{"formula": "monoclinic SnC3O8", "sg": "C2", "xc": "SevenNet-0 (machine-learned potential)", "lowest optical-branch frequency at the BZ center (negative for an imaginary mode) [1/cm]": 117.1}